| Compound | Space group | System | Method | Remark | Result |
|---|---|---|---|---|---|
| gaseous Mo(PF3)⁻ | - | quartet, anion of: (trifluorophosphine)molybdenum | ωB97X-D3(BJ) | a ground state's spin is unsure | Mo Hirshfeld charge -0.53 e; Hirshfeld (stockholder) charge on the trifluorophosphane ligand -0.47 e; Hirshfeld spin population on the Mo atom 2.88; Hirshfeld spin population on the trifluorophosphine ligand 0.12 |
| clean MgO(100) surface | - | reaction Mg* + 2 CF3COOH(g) → Mg vacancy holding 2 H + Mg(CF3COO)2(g) at a top Mg atom (originally bonded to 5 O), 1.41 nm² surface cell | rev-vdW-DF2//r²SCAN+rVV10 | r2SCAN+rVV10 missed its lab check on which materials etch | ΔE_rxn per atom removed (overall reaction) 0.53 eV |
| amorphous 1:1:4 indium-gallium-zinc oxide | - | O atom (bonded to 2 In and 2 Zn; 3.21 Å from the defect) at interstitial H (charge +1; as a hydroxyl; nearest metals Zn at 2.5 Å, In at 2.6 Å, Ga at 2.7 Å, In at 2.8 Å and Zn at 2.9 Å) | r2SCAN | not checked against measurements; a learned potential made the glass; without the cell's charged background, about 0.2 eV higher per unit of positive charge; with the core hole its sign may differ | O 1s XPS binding energy shift (initial-state approximation) referenced to the mean of all O sites in the defect-free film -0.02 eV; initial-state O 1s core-level shift (CLS) from the same atom's binding energy in the pristine structure -0.11 eV |
| monoclinic HfO2 | P21/c | Si on Hf's site next to interstitial Cu, in its lowest form at each charge | HSE06 | not checked against measurements | Ω_rel for q = +3 with EF at the valence-band maximum 2.7 Å³; relaxation volume in charge state +3 with the Fermi level at the conduction band minimum 2.8 Å³; dE_f/dε_∥ ((001) biaxial strain, tension positive, charge state +3, EF = E_VBM) 119 meV/%; formation energy strain slope, uniaxial tension ∥ [100], q = +3, EF − E_VBM = 0 76 meV/% |
| gas-phase reaction Ti(OEt)4 + H2O → Ti(OH)(OEt)3 + EtOH | - | - | transition-state theory on PBE0-D3(BJ) | not checked against measurements; the saddle lies below the separated products; the barrier from the reactants' complex may be much higher | base-10 logarithm of the per-molecule reaction rate in s⁻¹ at 200 °C and p(co-reactant) = 100 Pa 0.1; base-10 logarithm of the per-molecule reaction rate in s⁻¹ at 300 °C and p(co-reactant) = 100 Pa 0.3; base-10 logarithm of the per-molecule reaction rate in s⁻¹ at 400 °C and p(co-reactant) = 100 Pa 0.6 |
| COOH* ⟶ CO₂* + H* at the Al-terminated (110) facet of γ-phase TiAl | - | - | RPBE//rev-vdW-DF2 | - | forward activation barrier from the adsorbed reactant 0.82 eV |
| a-In-Ga-O (cation ratio In:Ga = 1:1) | - | O atom (bonded to 1 In and 2 Ga; 3.28 Å from the defect) at an O vacancy (charge 0; the missing O was bonded to 2 In and 1 Ga; nearest metals In at 1.8 Å, In at 2.3 Å, Ga at 3.0 Å, Ga at 3.1 Å and Ga at 3.3 Å) | HSE06 on r²SCAN geometries | such values missed their lab check; a learned potential made the glass; the sign means little, as η is near 1 | C_Q(¹⁷O) 5.25 MHz |
| a-Ga-Zn-O (cation ratio Ga:Zn = 2:1) | - | Ga atom (bonded to 4 O; 3.04 Å from the defect) at an O vacancy holding one H (charge -1; as H on metal; the missing O was bonded to 2 Ga and 1 Zn; nearest metals Ga at 1.3 Å, Ga at 2.0 Å, Zn at 2.1 Å, Ga at 3.1 Å and Ga at 3.3 Å) | r2SCAN | not checked against measurements; a learned potential made the glass; metals trap two of the electrons, and in HSE06 such forms are almost never as stable as charge +1; without the cell's charged background, about 0.2 eV higher per unit of positive charge; with the core hole its sign may differ | Ga 1s XPS binding energy shift (initial-state approximation) referenced to the mean of all Ga sites in the defect-free film 0.44 eV; initial-state Ga 1s core-level shift (CLS) from the same atom's binding energy in the pristine structure -0.14 eV |
| RuO(dmpd) adsorbed on Ru(10-11) | - | dmpd: 2,4-dimethylpentadienyl | rev-vdW-DF2 | this method missed its lab check | formation energy relative to Ru(s), CH₄(g), H₂O(g) and H₂(g) 4.39 eV |
| Ti–Cs pair (neutral atoms, isolated) | - | lowest-lying state found, measured from the free-atom dissociation limit | scalar-relativistic LDA | not checked against measurements | interaction potential at an internuclear distance of 2.2 Å 0.448 eV; interaction potential at an internuclear distance of 2.4 Å -0.374 eV; interaction potential at an internuclear distance of 2.6 Å -0.745 eV; interaction potential at an internuclear distance of 2.8 Å -0.977 eV |
| gas-phase DEA reaction OsH₃ + e⁻ → OsH₂⁻ + H | - | - | r²SCAN-D4//ωB97X-D3(BJ) | not checked against measurements | reaction threshold energy from thermochemistry at 0 K 1.83 eV |
| amorphous Ga-Zn oxide (Ga:Zn = 1:5) | - | O atom (bonded to 1 Ga and 2 Zn; 3.72 Å from the defect) at interstitial H (charge -1; as H on metal; nearest metals Zn at 1.6 Å, Zn at 1.7 Å, Zn at 3.2 Å, Zn at 3.2 Å and Zn at 3.2 Å) | r2SCAN | such values missed their lab check; a learned potential made the glass; usually not the lowest form at this charge; the sign means little, as η is near 1 | C_Q(¹⁷O) -4.74 MHz; asymmetry parameter of the nuclear quadrupole interaction 0.92 |
| Al(CH3CH(CH2)CH3)(Me-amd) adsorbed on Al/Ni-terminated NiAl(110) | - | Me-amd: N,N'-dimethylacetamidinate | RPBE//rev-vdW-DF2 | the same calculation in rev-vdW-DF2 missed its lab check | formation energy relative to Al(s), CH₄(g), NH₃(g) and H₂(g) 7.23 eV |
| extra Co atom in organosilicate glass (SiCOH) with one methyl group to each Si | - | q = -1, average of the lowest-energy sites of the cells | r2SCAN | this method missed its lab check; the glass is a bond-switching model | NN distance around Co 1.58 angstrom |
| amorphous In-Ga-Zn oxide (In:Ga:Zn = 1:3:6) | - | Ga atom (bonded to 5 O at 1.82 to 2.06 Å), defect-free, quenched sample 4 | r2SCAN | such values missed their lab check; a learned potential made the glass | ⁷¹Ga QCC (C_Q) -11.0 MHz; asymmetry parameter of the nuclear quadrupole interaction 0.36 |
| zinc-blende BP | F-43m | Ru on B's site, charge +1 | PBEsol | from a small supercell, whose images affect the defect strongly | Ru self-force constant (same in all directions) 26.2 eV/Å² |
| gaseous Hf(OH)⁻ | - | triplet, anion of: hydroxohafnium | ωB97X-D3(BJ) | more diffuse functions might bind the anion more; the ion is at best metastable | Hf Hirshfeld charge -0.69 e; hydroxo ligand Hirshfeld charge q(OH) -0.31 e; Hirshfeld spin population on the Hf atom 1.98; Hirshfeld spin population on the hydroxo ligand 0.02 |
| a-InGaZnO₄ (cooling rate 3 K/ps) | - | Ga atom (bonded to 4 O; 2.87 Å from the defect) at interstitial H (charge -1; as H on metal; nearest metals In at 1.8 Å, Ga at 2.7 Å, Zn at 2.9 Å, Ga at 2.9 Å and In at 2.9 Å) | HSE06 on r²SCAN geometries | such values missed their lab check; a learned potential made the glass; usually not the lowest form at this charge; includes a lasting rearrangement of the glass | ⁷¹Ga QCC (C_Q) 11.2 MHz |
| Σ7 (321)[-111] symmetric tilt grain boundary in fcc Al | - | - | RPBE | not checked against measurements | separation work 1.30 J m-2 |
| gas-phase reaction Ru(chd)(CO)2 + Si(OH)(NH2)3 → RuH(OSi(NH2)3)(chd)(CO)2 | - | second reactant: a molecular model of a silanol on nitride; surface modeled: silicon nitride; chd: 1,3-cyclohexadiene | PBE0-D3(BJ)//ωB97X-D3(BJ) | not checked against measurements; part of the path wasn't followed, so the barrier may be higher | singlet TS enthalpy relative to isolated reactants (T = 298 K) 84.4 kJ/mol |
| gas-phase dissociative electron attachment e⁻ + GeH(OMe) → GeH⁻ + OCH3 | - | - | CCSD(T)//ωB97X-D3(BJ) | not checked against measurements | reaction threshold energy from thermochemistry at 0 K 2.68 eV |
| gaseous MoCl4Br | - | name: bromotetrachloromolybdenum | ωB97X-D3(BJ) | - | Mo Hirshfeld charge 0.63 e; lowest Hirshfeld partial charge on any Cl atom -0.19 e; highest q_Hirshfeld among the Cl atoms -0.05 e; Br Hirshfeld charge -0.08 e; Hirshfeld spin population on the Mo atom 0.80; lowest spin population on an individual chlorine atom from Hirshfeld analysis -0.01 |
| adsorbed SiCl₃CH₂CHCH₂ on Si-terminated NiSi₂(111) | - | - | r²SCAN+rVV10//rev-vdW-DF2 | the same calculation in rev-vdW-DF2 missed its lab check | adsorption energy E_ads (negative = bound) -1.31 eV; formation energy referenced to gas-phase CH₄, SiH₄, HCl and H₂ -0.65 eV |
| amorphous In-Ga-Zn oxide (In:Ga:Zn = 2:2:1) | - | O atom (bonded to 1 In and 2 Ga at 1.83 to 2.33 Å), defect-free, quenched sample 2 | r2SCAN | such values missed their lab check; a learned potential made the glass | C_Q(¹⁷O) -4.73 MHz; asymmetry parameter of the nuclear quadrupole interaction 0.49 |